Simulation summary

Formula & Space group & Theory & Result \\
\hline
YZnSn2 & P4/nmm, #129 & r²SCAN & electric field gradient V_zz at Y 0.62 ×10²¹ V/m²; η_Q(Y) 0.00; electric field gradient V_zz at Zn -1.56 ×10²¹ V/m²; η_Q(Zn) 0.00; magnitude of e²qQ/h at the Zn site 4.60 MHz; highest nuclear quadrupole resonance frequency of zinc 1.38 MHz \\
YCoZn & C2/m, #12 & r²SCAN & Y 4d PDOS per atom integrated over occupied states 2.4; centre of gravity of the occupied Y 4d states with respect to the Fermi energy -2.07 eV; Co 3d PDOS per atom integrated over occupied states 7.9; centre of gravity of the occupied Co 3d states with respect to the Fermi energy -1.97 eV; Zn 3d PDOS per atom integrated over occupied states 9.9; centre of gravity of the occupied Zn 3d states with respect to the Fermi energy -7.32 eV \\
FeInVF6 & C2, #5 & r²SCAN+U & V 3d PDOS per atom integrated over occupied states 2.9; mean energy of the filled vanadium 3d states measured from the valence band edge -2.63 eV; F 2p PDOS per atom integrated over occupied states 5.6; mean energy of the filled fluorine 2p states measured from the valence band edge -5.23 eV \\
AgGaPoSe & I2_12_12_1, #24 & HSE06 & calculated bandgap energy 0.71 eV \\
Hf6FeTe2 & P-62m, #189 & r²SCAN & calculated band gap with SOC 0.00 eV \\
Ti2CSe & R3m, #160 & r²SCAN & interband ε_2 at 0.5 eV 54; interband ε_2 at 0.75 eV 43; interband ε_2 at 1 eV 30; interband ε_2 at 1.25 eV 24; interband ε_2 at 1.5 eV 22; interband ε_2 at 2 eV 14 \\
ordered AgGa2.5Al2.5 & C2/m, #12 & r²SCAN & E_form 0.12 eV per atom \\
CaHf2Zr3N6 & C2/m & r²SCAN & real part ε_1 of the complex permittivity for 633 nm light -8.5; imaginary part of the dielectric constant at a wavelength of 633 nm 2.4 \\